Calculated properties

CH3C(CH2)NCCHN adsorbed on the Co/Si-terminated CoSi(100) surface | r2SCAN+rVV10//rev-vdW-DF2 (remark: the same calculation in rev-vdW-DF2 missed its lab check; the slab's lower magnetic state isn't used) | formation energy taking CH4(g), NH3(g) and H2(g) as reference states: 6.27 eV
Si,C-codoped wurtzite AlN with 4.17% of the cation sites occupied by Si and 4.17% of the anion sites by C, zero stress, one Al46Si2C2N46 special quasirandom structure (SQS) | r²SCAN | basal-plane static dielectric constant at fixed strain: 7.94 | static dielectric tensor component ε33 at fixed strain: 9.41